At the DFT (PBEsol) level, a W dopant on a Hf site (site 1 of 2) in CaHf4S8 (space group R-3m, rhombohedral) (site fraction 1/8) (remark: doubtful) shows a substitution energy E_sub of 3.40 eV. According to SevenNet-0 (machine-learned potential), a (100)-oriented AgF6GaRb surface (space group C2, monoclinic) (5.7 Å thick film) (remark: doubtful) has a surface energy γ of 0.22 J/m^2. According to DFT (PBEsol), OPbSb2Sr3 (space group I4mm, tetragonal) has a computed bandgap energy of 0.73 eV. At the DFT (PBEsol) level, Ag4BrCl2I (space group I-4, tetragonal) shows a volumetric mass density of 5.226 g cm⁻³, a ⟨d_NN⟩ of 2.600 Å, a lattice parameter a of 6.069 Å, a c-axis length of 12.24 Å, a mean bond length at the Br site for 4-fold coordination of 2.669 Å and a mean bond length at the I site for 4-fold coordination of 2.754 Å. According to r2SCAN meta-GGA, Zn substituting for Bi in Bi2CuO4 (space group P4/ncc) (1 in 8) (remark: not the ground state) has a substitution energy E_sub of 0.83 eV. At the DFT (PBEsol) level, ordered SrMg0.5Zn0.5 (space group Fm-3m, cubic) shows a wavenumber of the lowest-lying optical phonon at the Brillouin zone centre (negative if imaginary) of 63.28 cm⁻¹. At the vdW-DF3-opt1 level, the (11-20) surface of Ta2Mo (space group P-3m1) (9.1 Å film) shows an average DOS within approximately ±0.2 eV of the Fermi level of 0.976 states/eV per atom. At the DFT (PBEsol) level, Ni substituting for Ir in CaMnIrGe2 (space group I-4m2) (20% Ni) shows a lattice parameter a of 4.009 Å, a c-axis length of 10.62 Å, a mean distance between the dopant and its 4 nearest neighbours of 2.358 Å and a ΔV_atom/V_atom of -0.836 %. At the r2SCAN meta-GGA level, an In dopant on a Sn site in Ag5Au5Sn2 (space group C2/m, monoclinic) (site fraction 1/6) shows a lattice parameter a of 12.83 Å, a cell length b of 4.170 Å, a c-axis length of 9.262 Å, a mean distance between the dopant and its 12 nearest neighbours of 2.963 Å and a ΔV_atom/V_atom of -0.312 %. According to HSE03, Ag2Ir2Ni5Pt7 (space group I-42m, tetragonal) (remark: doubtful: it includes the strain energy of another functional's geometry) has an excess enthalpy over a mechanical mixture of P4/mmm IrNi6Ag and P4/mmm IrPt6Ag of -105.4 meV atom⁻¹. According to MS1, NbRb3S2Te2 (space group Fmm2, orthorhombic) has an atomic volume of 40.6 Å³ per atom. According to DD-PBE0, a Te dopant on a S site (site 2 of 3) in Pb6S5Se (space group P-3m1, trigonal) (site fraction 1/15) has a computed largest E_g near the Fermi energy of 0.714 eV and a computed E_gap (HOMO-LUMO) of 0.714 eV.